Simulation summary

Task: estimate the HSE06 ΔSCF on r2SCAN geometries result for the Hf_Si-Hf_Si associate in beta-silicon nitride (charge 0, atom: N with 1 Si at 1.67 Å and 2 Hf at 1.98 Å, 2.0 Å from the defect) (remark: such values missed their lab check).
Answer: N 1s XPS chemical shift vs. the equivalent site in the defect-free crystal -1.22 eV and N 1s core-level binding energy shift relative to the average over N sites in the perfect crystal -1.11 eV

Q: What does PBEsol ΔSCF on r2SCAN geometries give for the N_O-H_i associate in C-type scandia (charge 0, atom: N with 1 H at 1.03 Å, 4 Sc at 2.14 to 2.21 Å and 1 O at 2.76 Å, part of the defect) (remark: such values missed their lab check)?
A: The N 1s core-level binding energy shift relative to substitutional N on the O site in charge state -1 is 1.59 eV.

Q: What does PBEsol ΔSCF on r2SCAN geometries give for Mg on B's site next to interstitial H in h-BN in P63/mmc (at the measured lattice, charge 0, atom: N with 2 B at 1.39 to 1.40 Å and 1 Mg at 1.91 Å, 1.6 Å from the defect) (remark: such values missed their lab check)?
A: The N 1s binding energy shift with respect to the pristine bulk is -2.13 eV.

Q: What does r2SCAN ΔSCF on r2SCAN+rVV10 geometries give for an N atom (bonded to H and 2 C, and to Ti of the surface) of intact adsorbed HNMe2 on hydroxylated anatase TiO2(001), with 4.7 terminal OH per nm² (coverage 0.78 per nm²) (remark: not checked against measurements; the real surface's full reconstruction is left out; at best metastable, as a reacted form is lower)?
A: The N 1s core-level binding energy shift relative to N bonded to H and 2 C in HNMe2 vapor is 0.59 eV, the initial-state part of the N 1s shift (relative to N bonded to H and 2 C in gaseous HNMe2) is 2.49 eV and the final-state (screening) part of the N 1s shift (relative to N bonded to H and 2 C in gaseous HNMe2) is -1.90 eV.

Task: estimate the HSE06 ΔSCF on r2SCAN+rVV10 geometries result for an N atom (in C4H12NSi; bonded to 2 C and Si, and to Zn of the surface) of the adsorbed product of the step SiH2(NEt2)2 → SiH2(NEt2)* + NEt2* on bare wurtzite ZnO(10-10) (coverage 0.75 per nm²) (remark: not checked against measurements; the product may have lower forms).
Answer: N 1s core-level BE shift referenced to N bonded to 2 C and Si in the isolated BDEAS precursor 1.15 eV

Task: estimate the r2SCAN ΔSCF on r2SCAN+rVV10 geometries result for an N atom (bonded to 2 C and Hf, and to Cu of the surface; one of 3 alike) of intact adsorbed HfCp(NMe2)3 on pristine copper (111) substrate (adsorbate coverage of 0.67 per nm²) (remark: not checked against measurements).
Answer: core-level N 1s binding-energy shift (relative to N bonded to 2 C and Hf in gaseous HfCp(NMe2)3, a mean over 3 such atoms, after adding the adsorbate-free surface's work function) 0.52 eV, initial-state part of the N 1s shift (relative to N bonded to 2 C and Hf in gaseous HfCp(NMe2)3, a mean over 3 such atoms, after adding the adsorbate-free surface's work function) 2.71 eV and final-state (screening) part of the N 1s shift (relative to N bonded to 2 C and Hf in gaseous HfCp(NMe2)3, a mean over 3 such atoms, after adding the adsorbate-free surface's work function) -2.19 eV

Task: estimate the HSE06 ΔSCF on r2SCAN+rVV10 geometries result for an N atom (in a molecule with no bond to the surface; bonded to H and 2 Si) of intact adsorbed SiMe3(NHSiMe3) on bare MgO(100) (coverage 0.71 per nm²) (remark: not checked against measurements).
Answer: ΔBE(N 1s) relative to N bonded to H and 2 Si in gas-phase SiMe3(NHSiMe3) -0.42 eV

Q: What does r2SCAN ΔSCF on r2SCAN+rVV10 geometries give for an N atom (in a molecule with no bond to the surface; bonded to H, C and N; donating an H bond to O) of intact adsorbed 1,2,4-triazole on Si(100)-(2×1), with one OH and one H on each dimer, and every OH on the same side of the row (coverage 0.85 per nm²) (remark: not checked against measurements; the surface is metastable, as it has a lower form)?
A: The core-level N 1s binding-energy shift (relative to N bonded to H, C and N in gaseous triazole) is -1.73 eV, the initial-state part of the N 1s shift (relative to N bonded to H, C and N in gaseous triazole) is -0.21 eV and the final-state (screening) part of the N 1s shift (relative to N bonded to H, C and N in gaseous triazole) is -1.52 eV.

Q: What does r2SCAN ΔSCF give for an N atom (bonded to 4 Ta at 2.06 to 2.38 Å and 1 La at 2.48 Å; bonded to the added La; in the electrode's outer plane) at La on Ta's site (0.8 Å outside the electrode's outer plane) in a stack of amorphous Al2O3 sandwiched between TaN(001) electrodes with 4.8 additional O atoms/nm² (remark: atoms' shifts narrowly missed their lab check; one small model of the interface; the stack has a lower, rebuilt form; includes a wider rearrangement of the stack; atoms move off their sites)?
A: The N 1s chemical shift relative to the same atom in the absence of the defect is -0.60 eV.

Task: estimate the r2SCAN ΔSCF on HSE06 geometries result for an N atom (bonded to 1 Al at 1.89 Å and 3 Ga at 1.95 to 1.97 Å; 3.9 Å from the defect's centre; 6.1 Å into the Al0.25Ga0.75N from the interface at the N face (000-1) of Al0.25Ga0.75N) at interstitial H (charge -1; 4.8 Å into the Al0.25Ga0.75N from the interface at the N face (000-1) of Al0.25Ga0.75N) in a stack of Al2O3 on (0001)-oriented Al0.25Ga0.75N (remark: atoms' shifts narrowly missed their lab check; one small model of the interface; the glass has partly ordered).
Answer: N 1s chemical shift relative to the same atom in the absence of the defect -0.31 eV

Q: What does HSE06 ΔSCF on r2SCAN geometries give for the N_O-v_O associate in zircon-type hafnium orthosilicate (charge +3, atom: N with 1 O at 1.57 Å, 1 Si at 1.81 Å and 2 Hf at 2.24 to 2.34 Å, part of the defect) (remark: such values missed their lab check)?
A: The N 1s core-level binding energy shift relative to substitutional N on the O site in charge state -1 is 5.56 eV.

Q: What does HSE06 ΔSCF on r2SCAN+rVV10 geometries give for an N atom (in C9H24HfN3; bonded to 2 C and Hf; one of 3 alike) of the adsorbed product of the step Hf(NEtMe)4 → Hf(NEtMe)3* + NEtMe* on siloxane-bridged α-quartz SiO2(0001), bare (adsorbate coverage of 0.70 per nm²) (remark: not checked against measurements; the product may have lower forms)?
A: The N 1s BE shift with respect to N attached to 2 C and one Hf in gas-phase tetrakis(ethylmethylamino)hafnium is 0.26 eV.

Q: What does HSE06 ΔSCF give for an N atom (bonded to 1 Al at 1.80 Å and 3 Ga at 1.90 to 1.96 Å; 1.9 Å from the defect's centre; 1.6 Å into the Al0.25Ga0.75N from the interface at the metal face (0001) of Al0.25Ga0.75N) at a Ga dangling bond (backed by three N) (charge +1; 0.7 Å into the Al0.25Ga0.75N from the interface at the metal face (0001) of Al0.25Ga0.75N) in a stack of SiO2/Al0.25Ga0.75N (polar faces) (remark: atoms' shifts narrowly missed their lab check; one small model of the interface)?
A: The N 1s chemical shift relative to the same atom in the absence of the defect is 0.53 eV.

Q: What does RPBE ΔSCF on r2SCAN+rVV10 geometries give for an N atom (bonded to 2 C and Zr, and to Mo of the surface; one of 3 alike) of intact adsorbed Zr(NEtMe)4 on pristine molybdenum (110) substrate (adsorbate coverage of 0.65 per nm²) (remark: not checked against measurements)?
A: The core-level N 1s binding-energy shift (relative to N bonded to 2 C and Zr in gaseous Zr(NEtMe)4, after adding the adsorbate-free surface's work function) is 0.42 eV.

Task: estimate the r2SCAN ΔSCF on HSE06 geometries result for an N atom (bonded to 1 H at 1.01 Å and 3 Ga at 1.94 to 2.02 Å; bonded to the added H; 1.5 Å into the GaN from the interface at the Ga face (0001) of GaN) at interstitial H (charge +1; 1.3 Å into the GaN from the interface at the Ga face (0001) of GaN) in a stack of Al2O3 on (0001)-oriented GaN (remark: atoms' shifts narrowly missed their lab check; one small model of the interface; the glass has partly ordered).
Answer: N 1s CLS vs. the mean BE in the defect-free GaN interior 1.35 eV

Q: What does PBEsol ΔSCF on r2SCAN+rVV10 geometries give for an N atom (bonded to H and 2 C, and to Hf of the surface; donating an H bond to O) of intact adsorbed HNMe2 on fluorinated (001)-oriented m-HfO2 slab with 7.6 bridge-bonded F atoms per nm² (adsorbate coverage of 0.95 per nm²) (remark: not checked against measurements; one of several forms of this termination; the surface is metastable, as it has a lower form)?
A: The N 1s core-level binding energy shift relative to N bonded to H and 2 C in HNMe2 vapor is 0.68 eV.